Q: What does PET-OMat-S (machine-learned potential) give for MnFe6Pt2Ni in P4mm?
A: The ΔEf is -0.05 eV atom⁻¹.

Task: estimate the PBE result for the Nb-Cd compound NbCd in Pmma.
Answer: ΔEf 0.23 eV atom⁻¹

Task: estimate the SevenNet-l3i5 (machine-learned potential) result for TiMoSi2 in Pmm2 (remark: doubtful: it relaxed to a cell whose proportions differ from the given one's by over 8%).
Answer: ΔEf -0.48 eV atom⁻¹

Q: What does PET-OMat-S+D3(BJ) (machine-learned potential) give for ordered Sc0.5In0.25Ga0.25N in Pmm2?
A: The ΔEf is -1.02 eV atom⁻¹.

Q: What does SevenNet-l3i5 (machine-learned potential) give for CoRu2Si6 (cobalt ruthenium silicide) in P-3m1?
A: The ΔEf is -0.41 eV atom⁻¹.

Q: What does PET-OMat-S (machine-learned potential) give for FeCo2PdB4 (iron cobalt palladium boride) in Pm?
A: The ΔEf is -0.22 eV atom⁻¹.

Q: What does PBEsol give for TiVC2 in R-3m (remark: doubtful: it includes the strain energy of another functional's geometry)?
A: The ΔEf is -0.72 eV atom⁻¹.

Q: What does PET-OMat-S (machine-learned potential) give for the Mn-Fe compound MnFe3 in P4/mmm?
A: The ΔEf is 0.05 eV atom⁻¹.

Q: What does LDA give for the Ti-Zn compound TiZn2 in Fd-3m?
A: The ΔEf is -0.27 eV atom⁻¹.

Task: estimate the r2SCAN+rVV10+SOC result for NbMoTe4 (niobium molybdenum telluride) in Cm (remark: doubtful: it includes the strain energy of another functional's geometry).
Answer: ΔEf -0.41 eV atom⁻¹

Task: estimate the rSCAN result for ordered AlAs0.5Sb0.5 in P-4m2.
Answer: ΔEf -0.42 eV atom⁻¹

Task: estimate the optB88-vdW result for Sr2PdAu3Ge4 in I212121 (remark: doubtful: it includes the strain energy of another functional's geometry).
Answer: ΔEf -0.53 eV atom⁻¹